Calculated properties

DFT (r2SCAN) gives Zr3AlC2 MAX phase in P63/mmc, hexagonal a mass per unit volume of 5.61 g/cm^3, a formation energy with respect to competing phases of 18 meV per atom, a cohesive energy of 6.84 eV atom⁻¹ and a total density of states (TDOS) at EF of 0.26 per eV per atom. In the lab, it shows a density of 5.77 g/cm³ (theoretical density from lattice parameters).